Calculated properties

We ran r2SCAN on a neutral Se vacancy (site 2 of 3) in a sheet of In₄S₂Se₃Te (20-atom host supercell) (remark: doubtful) and found that its ionisation energy is 6.2 eV.
When the (010) surface of Cs₂LiSb (space group Cmcm, orthorhombic) (slab thickness = 8.7 Å) is calculated with rev-vdW-DF2, the ionisation energy is 1.7 eV.
When the (100) surface of Cd₂SeTe (space group P4/nmm, tetragonal) (slab thickness = 8.3 Å) is calculated with r2SCAN, the ionisation energy is 5.1 eV.
When the (100) surface of Cs₂UO₄ (space group I4/mmm, tetragonal) (slab thickness = 6.6 Å) is calculated with r2SCAN, the ionisation energy is 3.2 eV.
When a freestanding sheet of Na₂PtI₆ (space group R3̄, rhombohedral) (thickness 1 layer) is calculated with LDA, the ionisation energy is 6.5 eV.
We ran r2SCAN on the (112̄0) surface of KMg₂Cd₂As₃ (space group R3̄m, rhombohedral) (slab thickness = 4.4 Å) and found that its ionisation energy is 4.4 eV.
When the (100) surface of SrAu₂SiSe₄ (space group I222, orthorhombic) (slab thickness = 6.6 Å) is calculated with SCAN+rVV10, the ionisation energy is 5.8 eV.
When the (112̄0) surface of InGa₂N₂As (space group P3m1, trigonal) (slab thickness = 3.6 Å) is calculated with PBEsol, the ionisation energy is 5.5 eV.
We ran LDA on the (110) surface of BaSrTe₂ (space group P4/mmm, tetragonal) (slab thickness = 6.8 Å) and found that its ionisation energy is 4.6 eV.
When the (100) surface of BeHg2Te3 (space group Cmc21) (6.5 Å film) is calculated with r2SCAN, the ionisation energy is 5.4 eV.
When the (10-10) surface of BaSn2Te3 (space group P-3m1) (15.9 Å film) is calculated with HSE06, the ionisation energy is 4.7 eV.
When the (112̄0) surface of MgCd₄Te₅ (space group R3m, rhombohedral) (slab thickness = 9.2 Å) is calculated with PBEsol, the ionisation energy is 5.4 eV.
When the (311) surface of cubic CaF₂ (slab thickness = 11.4 Å) is calculated with r2SCAN+D4, the ionisation energy is 7.6 eV. In experiments on CaF2 (Fm-3m), the ionisation energy is 11.96 eV (printed as work function, counted from valence band top).
We ran PBEsol on the (11-20) surface of BaTlAs (space group P3m1) (6.9 Å film) and found that its ionisation energy is 3.3 eV.
We ran r2SCAN on the (112̄0) surface of ScSH (space group P6̄m2, hexagonal) (slab thickness = 6.9 Å) and found that its ionisation energy is 5.5 eV.
We ran LDA on a freestanding sheet of Cu₂SnBr₆ (space group R3̄, rhombohedral) (thickness 1 layer) and found that its ionisation energy is 6.1 eV.
When a (110) slab of AgBSe₂ (film thickness ~8 Å, plane indexed on the ordered lattice) is calculated with r2SCAN, the ionisation energy is 5.5 eV.
When the (010) surface of RuPSe (space group P2₁/c, monoclinic) (slab thickness = 5.9 Å) is calculated with rev-vdW-DF2, the ionisation energy is 5.1 eV.
When the (010) surface of BaMgF₄ (space group Cmc2₁, orthorhombic) (slab thickness = 7.3 Å) is calculated with HSE12, the ionisation energy is 10.1 eV.
When the (110) surface of RbTlS (space group C2/m, monoclinic) (slab thickness = 4.2 Å) is calculated with r2SCAN, the ionisation energy is 4.1 eV.
When a sheet of Mo2STe3 (space group C2/m) (3 layers) is calculated with rVV10 (remark: doubtful), the ionisation energy is 4.9 eV.
We ran HISS on the (010) surface of MgCdSSe (space group Cm, monoclinic) (slab thickness = 8.3 Å) and found that its ionisation energy is 7.1 eV.
When the (010) surface of Ag₂HgSiSeTe₃ (space group Cm, monoclinic) (slab thickness = 13.1 Å) is calculated with HSE06, the ionisation energy is 5.9 eV.
We ran HSE06 on the (110) surface of CuIrS₂ (space group P2₁/m, monoclinic) (slab thickness = 12.2 Å) and found that its ionisation energy is 5.9 eV.
We ran N12 on the (010) surface of Cd5STe4 (space group Cm) (6.8 Å film) and found that its ionisation energy is 5.1 eV.
We ran MS-B86bl on a (11-20) film of SrBiO3 (about 12 Å thick (on the ordered crystal's own axes), with Se for the outermost O) and found that its ionisation energy is 6.1 eV.
We ran LDA on a freestanding sheet of MnGeCl₄ (space group C2/m, monoclinic) (N = 2 layers) and found that its ionisation energy is 6.4 eV.
We ran TPSS on the (100) surface of Al₆AsSb₅ (space group C2, monoclinic) (slab thickness = 19.3 Å) and found that its ionisation energy is 4.9 eV.
When the (100) surface of K2PdS2 (space group Pbam) (6.8 Å film) is calculated with HISS, the ionisation energy is 3.7 eV.
We ran PBEsol on a (110) slab of Cs₂Ga₂As₂O (roughly 8 angstroms thick, using the ordered phase's crystallographic axes, outermost cesium atoms replaced by thallium) and found that its ionisation energy is 4.6 eV.
We ran optB86b-vdW on a freestanding sheet of BaSeS (space group Cmcm, orthorhombic) (thickness 1 layer) and found that its ionisation energy is 4.9 eV.
We ran PBEsol on the (100) surface of In3N2P (space group Imm2) (7.4 Å film) and found that its ionisation energy is 5.2 eV.